1. monoclinic AlP2S7Tl in C2: r2SCAN hole effective mass at 2° from the c axis 1.0 m_0, hole effective mass along the b axis 1.9 m_0, m_h at 2° to the (100) plane normal 3.7 m_0
2. monoclinic Ba2GeSe5 in P21/c: r2SCAN+rVV10 hole effective mass along the b axis 1.3 m_0, effective hole mass along a direction 2° from the a axis 1.7 m_0, hole effective mass at 2° from the c* axis 7.4 m_0